DFT results

When Ag at the Sb position in hexagonal Hf4SbAs2P (P-6m2) (1 in 4) is calculated with OFR2, the D(E) averaged from about 0.4 eV below to about 0.4 eV above E_F is 0.382 states/eV per atom.